| Crystal | Space group | Method | Remark | Result | experimental value |
|---|---|---|---|---|---|
| V3Fe5Zn2 | P4/nmm | DFT (r2SCAN) | the magnetic order is undecided | maximum local magnetic moment 2.68 μ_B; volume magnetization μ_0M 0.00 T; Fermi-level spin polarization magnitude 0.00 % | - |
| Co2BeZn | P-6m2 | DFT (r2SCAN) | the magnetic order is undecided | maximum local magnetic moment 1.76 μ_B; volume magnetization μ_0M 0.00 T; Fermi-level spin polarization magnitude 0.00 %; magnetic energy difference ΔE = E_other − E_FM (lowest-energy other order) -1 meV per magnetic atom | - |
| NiCoIr2O6 | Pmn21 | r2SCAN+U | - | maximum local magnetic moment 2.59 μ_B; volume magnetization μ_0M 0.00 T; Fermi-level spin polarization magnitude 0.00 %; magnetic energy difference ΔE = E_other − E_FM (lowest-energy other order) -61.3 meV per magnetic atom | - |
| RuVO5 | P21/c | r2SCAN+rVV10 | - | maximum local magnetic moment 1.06 μ_B; volume magnetization μ_0M 0.00 T; magnetic energy difference ΔE = E_other − E_FM (lowest-energy other order) -187 meV per magnetic atom | - |
| Y2Ni2O5 | C2/m | r2SCAN+U | - | maximum local magnetic moment 1.68 μ_B; volume magnetization μ_0M 0.00 T; magnetic energy difference ΔE = E_other − E_FM (lowest-energy other order) -42 meV per magnetic atom | - |
| Fe12V5O26(PO4) | C2 | r2SCAN+U | - | maximum local magnetic moment 3.95 μ_B; volume magnetization μ_0M 0.00 T; magnetic energy difference ΔE = E_other − E_FM (lowest-energy other order) -70.6 meV per magnetic atom | - |
| YCo5 | Imma | DFT (r2SCAN) | - | maximum local magnetic moment 1.86 μ_B; volume magnetization μ_0M 1.11 T; Fermi-level spin polarization magnitude 61 %; magnetic energy difference ΔE = E_other − E_FM (lowest-energy other order) 86 meV per magnetic atom | YCo5 (CaCu5 type, P6/mmm): ordered moment 1.74 μB (for Co, neutron diffraction); YCo5 (hexagonal, P6/mmm): saturation magnetisation 1.06 T |
| Mn6Fe | C2/m | DFT (r2SCAN) | - | maximum local magnetic moment 3.72 μ_B; volume magnetization μ_0M 0.00 T; Fermi-level spin polarization magnitude 0.00 % | - |